We ran DFT-r2SCAN on an In atom (bonded to 5 O at 2.05 to 2.13 Å) in amorphous In-Zn oxide (In:Zn = 2:1) (defect-free, quenched sample 1) (remark: such values missed their lab check, which had only other elements; a learned potential made the glass) and found that its quadrupole coupling C_Q of ¹¹⁵In is 298 MHz and its field-gradient asymmetry η is 0.21.
When an In atom (bonded to 5 O; 2.23 Å from the defect) at an O vacancy (charge +2; the missing O was bonded to 4 In; nearest metals In at 2.2 Å, In at 2.4 Å, In at 2.4 Å, In at 2.7 Å and In at 4.0 Å) in a-In2O3 is calculated with DFT-r2SCAN (remark: such values missed their lab check, which had only other elements; a learned potential made the glass), the quadrupole coupling C_Q of ¹¹⁵In is 122 MHz and the field-gradient asymmetry η is 0.52.
When an In atom (bonded to 6 O; to 5 O without the defect; 3.15 Å from the defect) at interstitial H (charge +1; as a hydroxyl; nearest metals Zn at 2.3 Å, Zn at 2.3 Å, Zn at 2.6 Å, Zn at 2.6 Å and In at 2.8 Å) in a-InGaZnO4 is calculated with LAK on r²SCAN geometries (remark: such values missed their lab check, which had only other elements; a learned potential made the glass), the quadrupole coupling C_Q of ¹¹⁵In is -239 MHz.
When an In atom (bonded to 6 O at 2.12 to 2.48 Å) in amorphous multicomponent oxide with In, Ga and Zn cations in a mole ratio of 5:1:3 (defect-free, melt-quenched sample 2) is calculated with DFT-r2SCAN (remark: such values missed their lab check, which had only other elements; a learned potential made the glass), the quadrupole coupling C_Q of ¹¹⁵In is -158 MHz and the field-gradient asymmetry η is 0.26.